Computed values

ordered Mg0.375Cd0.375Zn0.25S (C2/m), at 6 GPa
functional: vdW-DF-cx
hole mass (harmonic mean over directions): 0.511 m_e

GeRb2Se3 (C2/m), -2.4% uniaxial strain along [001]
functional: DFT-LDA
hole mass (harmonic mean over directions): 1.310 m_e

O9Sr3Ti2Zr (P4/mmm), +2% biaxial strain in the (110) plane
functional: DFT (PBEsol)
remark: doubtful
hole mass (harmonic mean over directions): 1.694 m_e

Cu3Ga2AlO6 (C2/m)
functional: mBJ
remark: doubtful
hole mass (harmonic mean over directions): 2.609 m_e

I6Pb2Zn (P3m1)
functional: PBE+D3(BJ)
hole mass (harmonic mean over directions): 0.642 m_e

ordered MoS0.75Se1.25 (Pm), -0.5% uniaxial strain along [100]
functional: PBE+D3(BJ)
hole mass (harmonic mean over directions): 0.882 m_e
energy relative to the unstrained cell: 0.313 meV/atom
uniaxial stress, positive in tension: -0.952 GPa

Al2LuO6Y (P-3m1)
functional: DFT (PBE)
hole mass (harmonic mean over directions): 1.252 m_e
shear modulus (Hill average): 86.58 GPa
Young's modulus (Hill average): 223.1 GPa
elastic constant C11: 256.2 GPa
elastic constant C12: 114.6 GPa

Pb3ZrSn2O9 (Cmmm)
functional: LAK
remark: doubtful
hole mass (harmonic mean over directions): 1.787 m_e